- Ge6 Hf4 Ir7 [Im-3m, #229]: r2SCAN electrons per atom (filled shells, Ge 4p) 2.9, band centre from the Fermi level (filled shells, Ge 4p) -5.02 eV
- La2Pd5Sb3 [Cmc21]: r2SCAN mean Bader basin volume (La) 22.1 Å³, mean Bader basin volume (Pd) 19.8 Å³, mean Bader basin volume (Sb) 24.7 Å³
- Bi1 Ti6 Zn1 [Pm-3, #200]: r2SCAN log moment slope with log volume 3.95, hydrostatic bulk modulus 102 GPa
- C14H12ClNO2S [P-1, #2]: r2SCAN+rVV10 volume 10.2 Å³ per atom
- Cs1 Cu3 S4 Ti1 [P21/m, #11]: r2SCAN shifted to the HSE06 gap refractive index at long wavelengths 2.42, electronic permittivity 5.84, refractive index at 589 nm 2.64, birefringence at long wavelengths 0.259, birefringence at 589 nm 0.369, Abbe number 6.7
- Hf2 Pd1 Ta2 [I4/mmm, #139]: r2SCAN elastic constant (C11) 236 GPa, elastic constant (C12) 124 GPa, elastic constant (C13) 130 GPa, elastic constant (C33) 225 GPa, elastic constant (C44) 70.9 GPa, elastic constant (C66) 74.1 GPa
- Cl6 Cs1 Mg1 Mn1 [C2, #5]: r2SCAN+U+rVV10 shifted to the HSE06 gap refractive index at long wavelengths 1.75, electronic permittivity 3.07, refractive index at 589 nm 1.73, birefringence at long wavelengths 0.189, birefringence at 589 nm 0.350, onset of direct absorption at 1 per μm 1.93 eV
- Rh2 Sb2 Y1 [P4/nmm, #129]: r2SCAN magnetisation 0.040 T, spin polarisation at Fermi level 7 %
- Cr5 Ge6 V5 [Cm, #8]: r2SCAN nearest neighbours (Ge–Ge) 2.42 Å, nearest neighbours (V–V) 2.42 Å, nearest neighbours (V–Ge) 2.51 Å, nearest neighbours (Cr–Ge) 2.55 Å, nearest neighbours (V–Cr) 2.58 Å
- La4Ni3Si [Pmm2]: r2SCAN absorption of a small sphere in water (400 to 700 nm) 15 μm²/μm³, absorption of a small sphere in water (700 to 1350 nm) 5.5 μm²/μm³
- P2 Pa1 Pu1 [R-3m, #166]: r2SCAN site moments (Pa) -0.18 μB, site moments (Pu) 4.72 μB, site moments (P) -0.05 μB
- S3 Sn1 Tl2 [P-1, #2]: r2SCAN+rVV10 formation energy -0.47 eV per atom
- Ir1 Ni1 Sn1 Zn1 [F-43m, #216]: r2SCAN electrons per atom (filled shells, Ni 3d) 9.0, band centre from the Fermi level (filled shells, Ni 3d) -1.88 eV, electrons per atom (filled shells, Ir 5d) 8.4, band centre from the Fermi level (filled shells, Ir 5d) -3.11 eV, electrons per atom (filled shells, Zn 3d) 10, band centre from the Fermi level (filled shells, Zn 3d) -7.76 eV
- Ba1 Ga1 Pd1 Zn2 [Imm2, #44]: r2SCAN permittivity at 633 nm (ε1) -9.6, permittivity at 633 nm (ε2) 13
- Pd1 Pt4 Sb2 [P4/mmm, #123]: r2SCAN interband ε2 (0.5 eV) 52, interband ε2 (0.75 eV) 44, interband ε2 (1 eV) 30, interband ε2 (1.25 eV) 22, interband ε2 (1.5 eV) 23, interband ε2 (2 eV) 28
- Eu1 Zn1 [Pm-3m, #221]: r2SCAN interband ε2 (0.5 eV) 34, interband ε2 (0.75 eV) 54, interband ε2 (1 eV) 28, interband ε2 (1.25 eV) 27, interband ε2 (1.5 eV) 18, interband ε2 (2 eV) 11
- TlBiMn2O6 [R3]: r2SCAN+U net spin moment (with spin-orbit coupling) 7.99 μB per formula unit
- MgAl2S4 [I-4]: r2SCAN gap slope with pressure -33.3 meV/GPa, theoretical gap slope with log volume 1.48 eV, theoretical least direct gap slope with log volume 2.65 eV, hydrostatic bulk modulus 44.4 GPa
- Br3 Fr2 K1 [P-3m1, #164]: HSE06 theoretical least direct gap 5.10 eV, theoretical band gap with spin-orbit coupling 4.89 eV, theoretical least direct gap with spin-orbit coupling 4.89 eV
- Ag3 Al2 Y1 [Cmmm, #65]: r2SCAN reflectance (450 nm) 48 %, reflectance (550 nm) 43 %, reflectance (633 nm) 49 %, reflectance (650 nm) 50 %
- Ni3 Si2 Sr1 [P63/mmc, #194]: r2SCAN states at the Fermi level 0.46 per eV per atom
- Bi3 La4 O2 Sr2 [I4/mmm, #139]: r2SCAN+rVV10 states at the Fermi level per eV per atom of its element (Sr 4d) 0.056, states at the Fermi level per eV per atom of its element (La 5d) 0.64, states at the Fermi level per eV per atom of its element (La 4f) 0.075, states at the Fermi level per eV per atom of its element (Bi 6s) 0.001, states at the Fermi level per eV per atom of its element (Bi 6p) 0.031, states at the Fermi level per eV per atom of its element (O 2p) 0.024
- Ba3 In2 Zn4 [C2/m, #12]: r2SCAN mean Bader charge (Ba) 1.18 e, mean Bader charge (Zn) -0.58 e, mean Bader charge (In) -0.61 e
- V1 W1 [Cmmm, #65]: r2SCAN interband ε2 (3 eV) 18, interband ε2 (5 eV) 21